Calculated properties

When a surface W atom (bonded to 10 W, and to O and C of the adsorbate; 0.1 Å above the adsorbate-free surface's top heavy atom) beside intact adsorbed CO on bare W(110) (coverage 0.88 per nm²) is calculated with PBEsol ΔSCF on r²SCAN+rVV10 geometries (remark: its lab check passed, but had no case like this), the binding energy of the W 4f7/2 photoemission line (zero at the Fermi level, calibrated using one measured line) is 31.41 eV and the W 4f7/2 CLS relative to the substrate component is 0.02 eV.